At the DFT (LDA) level, C2N6NbTa2W5 in I4mm shows a calculated density of 15.12 g/cm^3, an avg. NN distance rNN of 2.144 Å, a unit-cell parameter a of 4.209 Å, a c lattice constant of 18.38 Å, an average nearest-neighbor distance around Nb (CN = 6) of 2.201 Å and an average nearest-neighbor distance around W (CN = 6) of 2.196 Å.
According to DFT-PBEsol, AlAs4B3 in P-43m has a calculated density of 4.689 g/cm^3, an avg. NN distance rNN of 2.157 Å, a unit-cell parameter a of 5.029 Å and an average nearest-neighbor distance around As (CN = 4) of 2.181 Å.
According to DFT-PBE, GeHfO8SiZr in I-4m2 has a calculated density of 5.934 g/cm^3, an avg. NN distance rNN of 1.783 Å, a unit-cell parameter a of 6.719 Å, a c lattice constant of 6.179 Å and an average nearest-neighbor distance around Si (CN = 4) of 1.656 Å.
At the DFT-PBE level, SeTeZn2 in P-4m2 shows a calculated density of 5.286 g/cm^3, an avg. NN distance rNN of 2.552 Å, an average nearest-neighbor distance around Se (CN = 4) of 2.522 Å and an average nearest-neighbor distance around Te (CN = 4) of 2.645 Å.
At the DFT-PBE level, Lu2GaAlO6 in C2/m shows a calculated density of 8.054 g/cm^3, an avg. NN distance rNN of 1.988 Å, a unit-cell parameter a of 11.49 Å, a b lattice parameter of 3.200 Å, a c lattice constant of 6.096 Å and an interaxial angle β in the conventional cell of 93.14 degrees.
At the DFT-PBE level, Hf2TaSi9C12 in P31m shows a calculated density of 5.528 g/cm^3, an avg. NN distance rNN of 1.932 Å, a unit-cell parameter a of 5.505 Å, a c lattice constant of 10.70 Å, an average nearest-neighbor distance around Ta (CN = 4) of 2.055 Å and an average nearest-neighbor distance around Hf (CN = 4) of 2.135 Å.
According to DFT (LDA), AlAsB2Ga3Sb5 in Cm has a calculated density of 5.610 g/cm^3, an avg. NN distance rNN of 2.357 Å, a unit-cell parameter a of 20.92 Å, a b lattice parameter of 4.012 Å, a c lattice constant of 7.030 Å and an interaxial angle β in the conventional cell of 109.2 degrees.
At the DFT-PBEsol level, In4PbSn3 in I-42m shows a calculated density of 7.838 g/cm^3, an avg. NN distance rNN of 3.015 Å, a unit-cell parameter a of 8.276 Å, a c lattice constant of 6.326 Å, an average nearest-neighbor distance around Sn (CN = 6) of 3.052 Å and an average nearest-neighbor distance around Pb (CN = 6) of 3.155 Å.
At the DFT-PBE level, CaO6SrTaV in Pmmm shows a calculated density of 6.034 g/cm^3, an avg. NN distance rNN of 2.142 Å, a unit-cell parameter a of 3.964 Å, a b lattice parameter of 5.601 Å, a c lattice constant of 5.647 Å and an average nearest-neighbor distance around Sr (CN = 12) of 2.818 Å.
At the PBE+D3(BJ) level, Br5ClF6Ti3 in C2 shows a calculated density of 3.141 g/cm^3, an avg. NN distance rNN of 2.120 Å, a unit-cell parameter a of 8.727 Å, a b lattice parameter of 16.02 Å, a c lattice constant of 5.521 Å and an interaxial angle β in the conventional cell of 108.4 degrees.
According to DFT-PBEsol, Al3O6Sc in R3 has a calculated density of 3.986 g/cm^3, an avg. NN distance rNN of 1.888 Å, a unit-cell parameter a of 4.921 Å, a c lattice constant of 13.22 Å and an average nearest-neighbor distance around Al (CN = 6) of 1.930 Å.
At the DFT-PBEsol level, Ag7Au5In2Sn2 in I-42m shows a calculated density of 12.70 g/cm^3, an avg. NN distance rNN of 2.921 Å, a unit-cell parameter a of 5.905 Å, a c lattice constant of 16.55 Å, an average nearest-neighbor distance around Ag (CN = 12) of 2.942 Å and an average nearest-neighbor distance around Au (CN = 12) of 2.946 Å.
At the PBE+D3(BJ) level, Cl8HfTi in P2 shows a calculated density of 3.208 g/cm^3, an avg. NN distance rNN of 2.320 Å, a unit-cell parameter a of 6.061 Å, a b lattice parameter of 7.343 Å, a c lattice constant of 6.230 Å and an interaxial angle β in the conventional cell of 107.8 degrees.
According to DFT-PBE, HfN5Nb2Zr2 in Cm has a calculated density of 8.894 g/cm^3, an avg. NN distance rNN of 2.223 Å, a unit-cell parameter a of 10.64 Å, a b lattice parameter of 3.186 Å, a c lattice constant of 7.786 Å and an interaxial angle β in the conventional cell of 119.3 degrees.
At the DFT-PBEsol level, Al5As3PSb in Cm shows a calculated density of 3.615 g/cm^3, an avg. NN distance rNN of 2.446 Å, a unit-cell parameter a of 13.43 Å, a b lattice parameter of 4.056 Å, a c lattice constant of 9.933 Å and an interaxial angle β in the conventional cell of 119.5 degrees.
According to DFT-PBEsol, CoIr2Al3 in P-3m1 has a calculated density of 11.35 g/cm^3, an avg. NN distance rNN of 2.515 Å, a unit-cell parameter a of 4.161 Å, a c lattice constant of 5.115 Å, an average nearest-neighbor distance around Co (CN = 8) of 2.541 Å and an average nearest-neighbor distance around Ir (CN = 8) of 2.557 Å.